Computed values

| Formula | Symmetry | System | Theory | Result |
|---|---|---|---|---|
| ordered Hf₀.₅Zr₀.₂₅Ti₀.₂₅O₂ | P-42m, No. 111 | -3% [110] uniaxial strain, lateral dimensions fixed | DFT-PBEsol | average distance from each atom to its closest neighbor 1.969 angstrom; shortest bond length from Hf to its first coordination sphere 2.035 angstrom; d_max from Hf to its first coordination shell 2.310 angstrom |
| hafnium tin oxide (HfSn₃O₈) | Pmmm, No. 47 | +1.5% shear, axes [100] and [001] | DFT-PBE | average distance from each atom to its closest neighbor 2.087 angstrom; shortest bond length from Hf to its first coordination sphere 2.087 angstrom; d_max from Hf to its first coordination shell 2.098 angstrom |
| indium silver telluride (InAgTe₂) | P-42₁m, No. 113 | in the unit cell of YAgTe₂ | DFT-r2SCAN | average distance from each atom to its closest neighbor 2.876 angstrom; ⟨d⟩ from the In site to its 6 NNs 3.072 angstrom |
| TiSnTe4 | - | sheet | DFT-PBEsol | average distance from each atom to its closest neighbor 2.776 angstrom; z_max − z_min of the atomic positions 3.515 angstrom; lattice constant a 3.806 angstrom; cell parameter along the b axis 6.954 angstrom; ⟨d⟩ from the Te site to its 3 NNs 2.850 angstrom |